DFT results

With r²SCAN, we obtain for Cs2CdSbH [P21/m] a mean Sb-site bond distance (CN = 2) of 2.799 Å.
Calculations on C7H5Sb [Pc] with r2SCAN+D3(BJ) yield a mean Sb-site bond distance (CN = 2) of 2.046 Å.